{"formula": "hydroxylated wurtzite ZnO(0001) with a bridging OH density of 5.6 × 10¹⁴ cm⁻²", "case": "surface Zn atom (bonded to 3 O, and to N of the adsorbate; 1.0 Å below the adsorbate-free surface's top heavy atom) beside intact adsorbed HfCp(NMe2)3, surface coverage 0.92 nm⁻²", "xc": "PBEsol ΔSCF on r²SCAN+rVV10 geometries", "remark": "its lab check passed, but had no case like this; the slab has an unscreened polarization field; partly dissociated, with a bond stretched by over 18%; the slab's own field lowers the top's lines by roughly 0.2 eV against the substrate's; a bond of the surface opens; less sure, as electrons probably drifted into a level that the hole pulls down", "core-level Zn 2p3/2 binding-energy shift (relative to the substrate's own line) [eV]": 0.03}